* ZrHf$_5$C$_4$N$_2$ (P3m1, no. 156), neutral missing C atom ($\mathrm{v_{C}}$) (site 3 of 4), 48-atom cell: HSEsol D(E) averaged from about 0.4 eV below to about 0.4 eV above E$_F$ 0.172 states/eV per atom